- monoclinic β-Ga$_2$O$_3$ (C2/m) with 2.5% of the Ga atoms replaced by Hf (9.5×10²⁰ cm⁻³), periodic array of neutral dopants, site beside 6 O, at the undoped r2SCAN lattice, no spin-orbit coupling: LAK on r²SCAN geometries (remark: not checked against measurements) band velocity relative to the undoped band's (corrected for the array's band folding, at the Fermi surface) 0.98, spectral weight kept by the unfolded band (at the Fermi surface) 98 %, share of the band on Hf (at the Fermi surface) 0.9 %, share of the band on the replaced atom before doping (at the Fermi surface) 1.3 %
- SiGe (F-43m) with 6.25% of the Ge atoms replaced by Tl (1.5×10²¹ cm⁻³), ordered alloy, periodic array of neutral dopants, at the undoped r2SCAN lattice, no spin-orbit coupling: LAK on r²SCAN geometries (remark: not checked against measurements; the mass is rough, as the band is strongly mixed) band velocity relative to the undoped band's (corrected for the array's band folding, at the Fermi surface) 0.99
- Si3Ge (P-4m2) with Te on 2.08% of the Ge sites (2.5×10²⁰ cm⁻³), ordered alloy, periodic array of neutral dopants, at the undoped r2SCAN lattice, no spin-orbit coupling: r2SCAN (remark: not checked against measurements; the mass is rough, as the band is strongly mixed) band velocity relative to the undoped band's (corrected for the array's band folding, at the Fermi surface) 0.91
- 2H-MoSe2 (P63/mmc) with Ta on 3.12% of the Mo sites (5.0×10²⁰ cm⁻³), bulk layered crystal, periodic array of neutral dopants, at the undoped r2SCAN+rVV10 lattice, no spin-orbit coupling: TASK on r²SCAN+rVV10 geometries (remark: not checked against measurements) band velocity relative to the undoped band's (corrected for the array's band folding, at the Fermi surface) 0.96, spectral weight kept by the unfolded band (at the Fermi surface) 74 %, share of the band on Ta (at the Fermi surface) 5.7 %, share of the band on the replaced atom before doping (at the Fermi surface) 2.2 %
- bulk Ge (Fd-3m) containing Ga_Ge defects at a site fraction of 0.463% (2.0×10²⁰ cm⁻³), periodic array of neutral dopants, at the undoped r2SCAN lattice, no spin-orbit coupling, conduction band edge taken at L: r2SCAN (remark: not checked against measurements) band velocity relative to the undoped band's (corrected for the array's band folding, at the Fermi surface) 1, spectral weight kept by the unfolded band (at the Fermi surface) 97 %, share of the band on Ga (at the Fermi surface) 1.0 %, share of the band on the replaced atom before doping (at the Fermi surface) 0.5 %
- SiGe (F-43m) with 6.25% of the Si atoms replaced by C (1.5×10²¹ cm⁻³), ordered alloy, periodic array of neutral dopants, at the undoped r2SCAN lattice, no spin-orbit coupling: LAK on r²SCAN geometries (remark: not checked against measurements) band velocity relative to the undoped band's (corrected for the array's band folding, conduction band, at the level that one electron per dopant would reach) 0.90, spectral weight kept by the unfolded band (conduction band, at the level that one electron per dopant would reach) 72 %, share of the band on C (conduction band, at the level that one electron per dopant would reach) 6.8 %, share of the band on the replaced atom before doping (conduction band, at the level that one electron per dopant would reach) 3.0 %
- Ia-3 phase of In$_2$O$_3$ with yttrium incorporated at 3.12% of its indium sites (9.5×10²⁰ dopants per cm³), periodic array of neutral dopants, site beside 6 O, at the undoped r2SCAN lattice, site symmetry 2, no spin-orbit coupling: HSE06 on r²SCAN geometries (remark: not checked against measurements; another form is close in energy, and other methods may prefer it) band velocity relative to the undoped band's (corrected for the array's band folding, conduction band, at the level that one electron per dopant would reach) 0.98, spectral weight kept by the unfolded band (conduction band, at the level that one electron per dopant would reach) 97 %, share of the band on Y (conduction band, at the level that one electron per dopant would reach) 0.6 %, share of the band on the replaced atom before doping (conduction band, at the level that one electron per dopant would reach) 1.6 %
- InGaZnO4 (R3m) with Lu on 25% of the In sites (3.1×10²¹ cm⁻³), crystal with Ga and Zn in separate layers, periodic array of neutral dopants, at the undoped r2SCAN lattice, no spin-orbit coupling: r2SCAN (remark: not checked against measurements) band velocity relative to the undoped band's (corrected for the array's band folding, conduction band, at the level that one electron per dopant would reach) 0.99, spectral weight kept by the unfolded band (conduction band, at the level that one electron per dopant would reach) 95 %, share of the band on Lu (conduction band, at the level that one electron per dopant would reach) 1.8 %, share of the band on the replaced atom before doping (conduction band, at the level that one electron per dopant would reach) 6.0 %
- Si-site-doped SiGe (F-43m) with 2.2×10²⁰ B atoms per cm³ (0.926% of that sublattice), ordered alloy, periodic array of neutral dopants, at the undoped r2SCAN lattice, no spin-orbit coupling: TASK on r²SCAN geometries (remark: not checked against measurements) band velocity relative to the undoped band's (corrected for the array's band folding, at the Fermi surface) 1, spectral weight kept by the unfolded band (at the Fermi surface) 99 %, share of the band on B (at the Fermi surface) 0.7 %, share of the band on the replaced atom before doping (at the Fermi surface) 0.4 %
- 2H-MoS2 (P63/mmc) with P on 1% of the S sites (3.7×10²⁰ cm⁻³), bulk layered crystal, periodic array of neutral dopants, at the undoped r2SCAN+rVV10 lattice, no spin-orbit coupling: r²SCAN on r²SCAN+rVV10 geometries (remark: not checked against measurements) band velocity relative to the undoped band's (corrected for the array's band folding, at the Fermi surface) 0.95, spectral weight kept by the unfolded band (at the Fermi surface) 83 %, share of the band on P (at the Fermi surface) 4.2 %, share of the band on the replaced atom before doping (at the Fermi surface) 0.3 %
- bulk Ge (Fd-3m) containing N_Ge defects at a site fraction of 0.463% (2.0×10²⁰ cm⁻³), periodic array of neutral dopants, at the undoped r2SCAN lattice, no spin-orbit coupling, conduction band edge taken at L: r2SCAN (remark: not checked against measurements) band velocity relative to the undoped band's (corrected for the array's band folding, conduction band, at the level that one electron per dopant would reach) 0.79, spectral weight kept by the unfolded band (conduction band, at the level that one electron per dopant would reach) 77 %, share of the band on N (conduction band, at the level that one electron per dopant would reach) 1.8 %, share of the band on the replaced atom before doping (conduction band, at the level that one electron per dopant would reach) 0.5 %
- bulk Ge (Fd-3m) containing As_Ge defects at a site fraction of 0.463% (2.0×10²⁰ cm⁻³), periodic array of neutral dopants, at the undoped r2SCAN lattice, no spin-orbit coupling, conduction band edge taken at L: r2SCAN (remark: not checked against measurements) band velocity relative to the undoped band's (corrected for the array's band folding, at the Fermi surface) 0.97, spectral weight kept by the unfolded band (at the Fermi surface) 93 %, share of the band on As (at the Fermi surface) 2.0 %, share of the band on the replaced atom before doping (at the Fermi surface) 0.5 %
- B-doped ZnO (P63mc, 2.78% of Zn sites substituted, 1.2×10²¹ cm⁻³), periodic array of neutral dopants, at the undoped r2SCAN lattice, no spin-orbit coupling: r2SCAN (remark: not checked against measurements) band velocity relative to the undoped band's (corrected for the array's band folding, at the Fermi surface) 0.98, spectral weight kept by the unfolded band (at the Fermi surface) 94 %, share of the band on B (at the Fermi surface) 0.5 %, share of the band on the replaced atom before doping (at the Fermi surface) 1.2 %
- Si$_3$Ge:B (P-4m2, [B] = 7.5×10²⁰ cm⁻³, 6.25% of Ge sites), ordered alloy, periodic array of neutral dopants, at the undoped r2SCAN lattice, no spin-orbit coupling: LAK on r²SCAN geometries (remark: not checked against measurements) band velocity relative to the undoped band's (corrected for the array's band folding, at the Fermi surface) 0.99, spectral weight kept by the unfolded band (at the Fermi surface) 98 %, share of the band on B (at the Fermi surface) 1.9 %, share of the band on the replaced atom before doping (at the Fermi surface) 2.1 %
- heavily gallium-doped germanium (Fd-3m, 3.12% of sites substituted, 1.4×10²¹ cm⁻³), periodic array of neutral dopants, at the undoped r2SCAN lattice, no spin-orbit coupling, conduction band edge taken at L: LAK on r²SCAN geometries (remark: not checked against measurements) band velocity relative to the undoped band's (corrected for the array's band folding, at the Fermi surface) 1.01, spectral weight kept by the unfolded band (at the Fermi surface) 91 %, share of the band on Ga (at the Fermi surface) 5.5 %, share of the band on the replaced atom before doping (at the Fermi surface) 3.1 %
- Ia-3 phase of In$_2$O$_3$ with lanthanum incorporated at 3.12% of its indium sites (9.5×10²⁰ dopants per cm³), periodic array of neutral dopants, site beside 6 O, at the undoped r2SCAN lattice, site symmetry 2, no spin-orbit coupling: LAK on r²SCAN geometries (remark: not checked against measurements; another form is close in energy, and other methods may prefer it) band velocity relative to the undoped band's (corrected for the array's band folding, conduction band, at the level that one electron per dopant would reach) 0.98, spectral weight kept by the unfolded band (conduction band, at the level that one electron per dopant would reach) 96 %, share of the band on La (conduction band, at the level that one electron per dopant would reach) 0.4 %, share of the band on the replaced atom before doping (conduction band, at the level that one electron per dopant would reach) 1.7 %
- R3m-phase InGaZnO$_4$ doped on the Ga site at Sn/(Sn + Ga) = 25 at.% (3.1×10²¹ Sn atoms/cm³), crystal with Ga and Zn in separate layers, periodic array of neutral dopants, at the undoped r2SCAN lattice, no spin-orbit coupling: TASK on r²SCAN geometries (remark: not checked against measurements) band velocity relative to the undoped band's (corrected for the array's band folding, at the Fermi surface) 0.95, spectral weight kept by the unfolded band (at the Fermi surface) 75 %, share of the band on Sn (at the Fermi surface) 18 %, share of the band on the replaced atom before doping (at the Fermi surface) 4.8 %
- R3m-phase InGaZnO$_4$ doped on the Ga site at Ge/(Ge + Ga) = 11.1 at.% (1.4×10²¹ Ge atoms/cm³), crystal with Ga and Zn in separate layers, periodic array of neutral dopants, at the undoped r2SCAN lattice, no spin-orbit coupling: LAK on r²SCAN geometries (remark: not checked against measurements) band velocity relative to the undoped band's (corrected for the array's band folding, at the Fermi surface) 1.01, spectral weight kept by the unfolded band (at the Fermi surface) 97 %, share of the band on Ge (at the Fermi surface) 3.8 %, share of the band on the replaced atom before doping (at the Fermi surface) 1.9 %
- Ge-site-doped SiGe (F-43m) with 7.3×10²⁰ In atoms per cm³ (3.12% of that sublattice), ordered alloy, periodic array of neutral dopants, at the undoped r2SCAN lattice, no spin-orbit coupling: LAK on r²SCAN geometries (remark: not checked against measurements) band velocity relative to the undoped band's (corrected for the array's band folding, at the Fermi surface) 0.97, spectral weight kept by the unfolded band (at the Fermi surface) 79 %, share of the band on In (at the Fermi surface) 8.0 %, share of the band on the replaced atom before doping (at the Fermi surface) 1.8 %
- Te-doped GaN (P63mc, 2.78% of N sites substituted, 1.2×10²¹ cm⁻³), periodic array of neutral dopants, at the undoped r2SCAN lattice, no spin-orbit coupling: LAK on r²SCAN geometries (remark: not checked against measurements) band velocity relative to the undoped band's (corrected for the array's band folding, at the Fermi surface) 0.97, spectral weight kept by the unfolded band (at the Fermi surface) 85 %, share of the band on Te (at the Fermi surface) 0.6 %, share of the band on the replaced atom before doping (at the Fermi surface) 1.7 %
- H-doped ZnO (P63mc, 2.78% of O sites substituted, 1.2×10²¹ cm⁻³), periodic array of neutral dopants, at the undoped r2SCAN lattice, site symmetry 3m, no spin-orbit coupling: LAK on r²SCAN geometries (remark: not checked against measurements; another form is close in energy, and other methods may prefer it) band velocity relative to the undoped band's (corrected for the array's band folding, at the Fermi surface) 0.86, spectral weight kept by the unfolded band (at the Fermi surface) 86 %, share of the band on H (at the Fermi surface) 0.8 %, share of the band on the replaced atom before doping (at the Fermi surface) 1.5 %
- SnO2 (P42/mnm) with P on 6.25% of the Sn sites (1.7×10²¹ cm⁻³), periodic array of neutral dopants, at the undoped r2SCAN lattice, no spin-orbit coupling: TASK on r²SCAN geometries (remark: not checked against measurements) band velocity relative to the undoped band's (corrected for the array's band folding, at the Fermi surface) 1.01, spectral weight kept by the unfolded band (at the Fermi surface) 94 %, share of the band on P (at the Fermi surface) 3.5 %, share of the band on the replaced atom before doping (at the Fermi surface) 3.3 %
- In-site-doped InAs (F-43m) with 6.6×10²⁰ Zn atoms per cm³ (3.7% of that sublattice), periodic array of neutral dopants, at the undoped r2SCAN+rVV10 lattice, no spin-orbit coupling: r2SCAN (remark: not checked against measurements) band velocity relative to the undoped band's (corrected for the array's band folding, at the Fermi surface) 0.99, spectral weight kept by the unfolded band (at the Fermi surface) 98 %, share of the band on Zn (at the Fermi surface) 1.7 %, share of the band on the replaced atom before doping (at the Fermi surface) 1.0 %
- Si-doped GaN (P63mc, 6.25% of Ga sites substituted, 2.7×10²¹ cm⁻³), periodic array of neutral dopants, at the undoped r2SCAN lattice, no spin-orbit coupling: LAK on r²SCAN geometries (remark: not checked against measurements) band velocity relative to the undoped band's (corrected for the array's band folding, at the Fermi surface) 0.97, spectral weight kept by the unfolded band (at the Fermi surface) 91 %, share of the band on Si (at the Fermi surface) 2.7 %, share of the band on the replaced atom before doping (at the Fermi surface) 2.3 %
- In-site-doped InAs (F-43m) with 2.8×10²⁰ Cd atoms per cm³ (1.56% of that sublattice), periodic array of neutral dopants, at the undoped r2SCAN+rVV10 lattice, no spin-orbit coupling: r2SCAN (remark: not checked against measurements) band velocity relative to the undoped band's (corrected for the array's band folding, at the Fermi surface) 0.98, spectral weight kept by the unfolded band (at the Fermi surface) 95 %, share of the band on Cd (at the Fermi surface) 1.6 %, share of the band on the replaced atom before doping (at the Fermi surface) 0.4 %
- β-Ga2O3 (C2/m) with Sn on 4.17% of the Ga sites (1.6×10²¹ cm⁻³), periodic array of neutral dopants, site beside 6 O, at the undoped r2SCAN lattice, site symmetry m, no spin-orbit coupling: TASK on r²SCAN geometries (remark: not checked against measurements) band velocity relative to the undoped band's (corrected for the array's band folding, at the Fermi surface) 0.99, spectral weight kept by the unfolded band (at the Fermi surface) 91 %, share of the band on Sn (at the Fermi surface) 8.7 %, share of the band on the replaced atom before doping (at the Fermi surface) 2.1 %
- R3m-phase InGaZnO$_4$ doped on the In site at Si/(Si + In) = 25 at.% (3.1×10²¹ Si atoms/cm³), crystal with Ga and Zn in separate layers, periodic array of neutral dopants, at the undoped r2SCAN lattice, no spin-orbit coupling: HSE06 on r²SCAN geometries (remark: not checked against measurements) band velocity relative to the undoped band's (corrected for the array's band folding, at the Fermi surface) 0.96, spectral weight kept by the unfolded band (at the Fermi surface) 85 %, share of the band on Si (at the Fermi surface) 2.1 %, share of the band on the replaced atom before doping (at the Fermi surface) 5.7 %
- InGaZnO4 (R3m) with Be on 6.25% of the Zn sites (7.7×10²⁰ cm⁻³), crystal with Ga and Zn in separate layers, periodic array of neutral dopants, at the undoped r2SCAN lattice, no spin-orbit coupling: LAK on r²SCAN geometries (remark: not checked against measurements) band velocity relative to the undoped band's (corrected for the array's band folding, conduction band, at the level that one electron per dopant would reach) 0.99, spectral weight kept by the unfolded band (conduction band, at the level that one electron per dopant would reach) 99 %, share of the band on Be (conduction band, at the level that one electron per dopant would reach) 0.2 %, share of the band on the replaced atom before doping (conduction band, at the level that one electron per dopant would reach) 0.5 %
- R3m-phase InGaZnO$_4$ doped on the Ga site at Y/(Y + Ga) = 25 at.% (3.1×10²¹ Y atoms/cm³), crystal with Ga and Zn in separate layers, periodic array of neutral dopants, at the undoped r2SCAN lattice, no spin-orbit coupling: LAK on r²SCAN geometries (remark: not checked against measurements) band velocity relative to the undoped band's (corrected for the array's band folding, conduction band, at the level that one electron per dopant would reach) 1.04, spectral weight kept by the unfolded band (conduction band, at the level that one electron per dopant would reach) 85 %, share of the band on Y (conduction band, at the level that one electron per dopant would reach) 3.4 %, share of the band on the replaced atom before doping (conduction band, at the level that one electron per dopant would reach) 4.5 %
- heavily bismuth-doped germanium (Fd-3m, 3.12% of sites substituted, 1.4×10²¹ cm⁻³), periodic array of neutral dopants, at the undoped r2SCAN lattice, no spin-orbit coupling, conduction band edge taken at L: r2SCAN (remark: not checked against measurements) band velocity relative to the undoped band's (corrected for the array's band folding, at the Fermi surface) 1.01, spectral weight kept by the unfolded band (at the Fermi surface) 85 %, share of the band on Bi (at the Fermi surface) 8.3 %, share of the band on the replaced atom before doping (at the Fermi surface) 3.1 %
- bulk Ge (Fd-3m) containing Sb_Ge defects at a site fraction of 1.56% (6.8×10²⁰ cm⁻³), periodic array of neutral dopants, at the undoped r2SCAN lattice, no spin-orbit coupling, conduction band edge taken at L: TASK on r²SCAN geometries (remark: not checked against measurements) band velocity relative to the undoped band's (corrected for the array's band folding, at the Fermi surface) 1, spectral weight kept by the unfolded band (at the Fermi surface) 98 %, share of the band on Sb (at the Fermi surface) 3.4 %, share of the band on the replaced atom before doping (at the Fermi surface) 1.6 %
- P-site-doped InP (F-43m) with 3.1×10²⁰ Ge atoms per cm³ (1.56% of that sublattice), periodic array of neutral dopants, at the undoped r2SCAN+rVV10 lattice, no spin-orbit coupling: TASK on r²SCAN geometries (remark: not checked against measurements; its carriers are neither clearly free nor bound) band velocity relative to the undoped band's (corrected for the array's band folding, valence band, at the level that one hole per dopant would reach) 0.84, spectral weight kept by the unfolded band (valence band, at the level that one hole per dopant would reach) 63 %, share of the band on Ge (valence band, at the level that one hole per dopant would reach) 12 %, share of the band on the replaced atom before doping (valence band, at the level that one hole per dopant would reach) 1.2 %